| crystal | system | functional | remark | result |
|---|---|---|---|---|
| gaseous Sn(SiCl3)Cl3 | name: trichloro(trichlorosilyl)tin | binary-encounter-Bethe (BEB) theory on Hartree-Fock orbitals with an ωB97M-V threshold | not checked against measurements | total ionisation cross section σ$_{ion}$ for 100 eV electrons 21.8 Å²; total ionisation cross section σ$_{ion}$ for 200 eV electrons 16.9 Å²; total ionisation cross section σ$_{ion}$ for 500 eV electrons 9.64 Å²; total ionisation cross section σ$_{ion}$ for 1000 eV electrons 5.77 Å² |
| NHNH* → 2 NH* on N/Ti-terminated TiN(100) | - | RPBE//rev-vdW-DF2 | not checked against measurements | ΔE$_{rxn}$ (species adsorbed separately) -0.38 eV |